DFT results

| Formula | Case | Method | Remark | Binding energy E_b of the hafnium 4f7/2 level with respect to the vacuum level of the surface without adsorbates (calibrated to one measured line) [eV] |
|---|---|---|---|---|
| pristine monoclinic HfO₂(-111) | surface Hf atom (bonded to 5 O, and to Cl of the adsorbate; 0.8 Å below the adsorbate-free surface's top heavy atom) beside the adsorbed product of the step TiCl3* → TiCl2* + Cl* (earlier: TiCl4 dissociates at its bond to Cl), coverage 0.76 per nm² | HSE06 ΔSCF on r2SCAN+rVV10 geometries | its lab check passed, but had no case like this; its calibration, in a metal, may not carry over; the product may have lower forms; less sure for a transition metal in a compound | 21.60 |